Calculated properties

revTPSS predicts that Nb3Ru [Pm-3n, cubic] (remark: doubtful) has a DOS within ~0.4 eV of E_F of 0.725 states/eV per atom. DFT-PBEsol predicts that CuAg3In [Cm] has a DOS within ~0.4 eV of E_F of 0.285 states/eV per atom, a highest zone-center phonon frequency of the computed cell of 168.3 cm⁻¹ and a ΔH_mix relative to Ag4In (I4/m) and Cu4In (I4/m) of 43.35 meV atom⁻¹. HSEsol gives CdPbSe2 [P4/mmm, tetragonal] a DOS within ~0.4 eV of E_F of 0.115 states/eV per atom, a highest zone-center phonon frequency of the computed cell of 125.2 cm⁻¹ and a ΔH_mix relative to PbSe (Fm-3m) and CdSe (Fm-3m) of 65.62 meV atom⁻¹. DFT (LDA) predicts that AlB4Ti [P6/mmm, hexagonal] (2:2 superlattice) has a DOS within ~0.4 eV of E_F of 0.198 states/eV per atom. rev-vdW-DF2 predicts that C2Ge3La2SiW4 [I4mm, tetragonal] (+1.6% strain along [110], no Poisson relaxation) has a DOS within ~0.4 eV of E_F of 0.457 states/eV per atom. DFT-PBEsol gives Rh2Sb2Sr [P3221, trigonal] a DOS within ~0.4 eV of E_F of 0.352 states/eV per atom. hybrid DFT (HSE06) predicts that GeV [P213, cubic] has a DOS within ~0.4 eV of E_F of 0.383 states/eV per atom. DFT-PBEsol predicts that B4HfZr3 [Cm, monoclinic] has a DOS within ~0.4 eV of E_F of 0.634 states/eV per atom, a modulus of rigidity (Hill average) of 136.1 GPa, a VRH-averaged elastic modulus E of 326.8 GPa, a highest zone-center phonon frequency of the computed cell of 639.8 cm⁻¹, a ΔH_mix relative to HfB (Cmcm) and ZrB (Cmcm) of 2.777 meV atom⁻¹ and an isotropic Poisson ratio (VRH) of 0.201. rev-vdW-DF2 predicts that Nb2S8SnTi [P-1, triclinic] (+1.5% uniaxial deformation along [001]) has a DOS within ~0.4 eV of E_F of 0.429 states/eV per atom. DFT (LDA) predicts that CdPbGeO4 [Pmc21] has a DOS within ~0.4 eV of E_F of 0.127 states/eV per atom. hybrid DFT (HSE06) gives fluorite-type H2La a DOS within ~0.4 eV of E_F of 0.247 states/eV per atom. BEEF-vdW gives CsKO2Cl [Cm] (remark: doubtful: the average over energy may be far from the value at the Fermi level itself, and can even change the other way) a DOS within ~0.4 eV of E_F of 1.086 states/eV per atom. DFT (r2SCAN) predicts that Al4Cu4Mo3V [I4mm, tetragonal] (at a pressure of 16 GPa) has a DOS within ~0.4 eV of E_F of 0.445 states/eV per atom. HSE03 predicts that Ta2Mo [P4/mmm] has a DOS within ~0.4 eV of E_F of 0.825 states/eV per atom. hybrid DFT (HSE06) gives Pd3TiZn2 [P4/mmm, tetragonal] a DOS within ~0.4 eV of E_F of 0.295 states/eV per atom, a spin polarization ratio near the Fermi energy of 20.16 % and a max. atomic spin moment m_s of 0.781 μB. TASK gives BaCa3Sn8 [R32, rhombohedral] a DOS within ~0.4 eV of E_F of 0.120 states/eV per atom.